Computed values

La$_2$Ni$_4$AgAs$_3$ (P-4m2, no. 115) was studied in r²SCAN, where its interband ε2 (0.5 eV) equals 65, its interband ε2 (0.75 eV) equals 26, its interband ε2 (1 eV) equals 21, its interband ε2 (1.25 eV) equals 21, its interband ε2 (1.5 eV) equals 18 and its interband ε2 (2 eV) equals 16.